DFT results

mono-H-terminated Si(111), one H per top-layer Si, etch step (*Si)Ge(OH)3 → *Si(OH) + Ge(OH)2(g) (Ge(OH)2 leaving), 1.15 nm² cell by r²SCAN+rVV10 -> Si-O distance at the transition state (a bond that the reaction forms) 2.11 Å, Ge-O distance at the transition state (a bond that the reaction breaks) 1.93 Å, Ge-Si distance at the transition state (a bond that the reaction breaks) 2.46 Å, lower bound on the transition state's imaginary frequency 192 cm-1